CaRh6Ge3Sb (space group P-6m2) by r2SCAN → V_zz at the Ca nucleus -1.73 ×10²¹ V/m², asymmetry parameter of the electric field gradient at Ca 0.00, magnitude of C_Q(Ca) 1.71 MHz, max. NQR freq. (Ca) 0.366 MHz, V_zz at the Ge nucleus 7.88 ×10²¹ V/m², asymmetry parameter of the electric field gradient at Ge 0.57
Np(PO4)F (space group Pnma) by r2SCAN+U → V_zz at the P nucleus 2.03 ×10²¹ V/m², asymmetry parameter of the electric field gradient at P 0.63, V_zz at the F nucleus 6.88 ×10²¹ V/m², asymmetry parameter of the electric field gradient at F 0.55
Sr2AlSn2 (space group Ibam) by r2SCAN → V_zz at the Sr nucleus -1.59 ×10²¹ V/m², asymmetry parameter of the electric field gradient at Sr 0.77, magnitude of C_Q(Sr) 11.7 MHz, max. NQR freq. (Sr) 1.85 MHz, V_zz at the Al nucleus 1.16 ×10²¹ V/m², asymmetry parameter of the electric field gradient at Al 0.26
TiP (space group P6_3/mmc) by r2SCAN → V_zz at the Ti nucleus -1.79 ×10²¹ V/m², asymmetry parameter of the electric field gradient at Ti 0.00, magnitude of C_Q(Ti) 10.7 MHz, max. NQR freq. (Ti) 2.29 MHz